Q: What does PBEsol give for Nb2Ru7 (C2/m) (on the lattice of Nb2Ni7)?
A: The mean density of states in a window of roughly ±0.2 eV centred on EF is 0.979 states/eV per atom.

Task: estimate the PET-OMat-S (machine-learned potential) result for BAlPSb (I212121).
Answer: formation energy 0.0 eV atom⁻¹